{"compound": "Cu2In2SeS3", "space_group": "C2, monoclinic", "method": "hybrid DFT (HSE06)", "lattice thermal conductivity κa at 300 K (Boltzmann transport, HSE06 hybrid functional) [W/m-K]": 7.70, "lattice contribution to the thermal conductivity along b at 300 K (Boltzmann transport, HSE06 hybrid functional) [W/m-K]": 6.25, "BTE-predicted c-direction phonon thermal conductivity κph at 300 K in HSE06 [W/m-K]": 6.66, "HSE06 BTE mean free path Λ50 at 50% thermal conductivity accumulation at 300 K [nm]": 248.2, "mean phonon thermal conductivity κph at 300 K for isotopically pure material (Boltzmann transport, HSE06) [W/m-K]": 6.92, "relative contribution of four-phonon processes to the scattering of heat-carrying modes at 300 K, from the Boltzmann transport equation with HSE06 [%]": 16.9}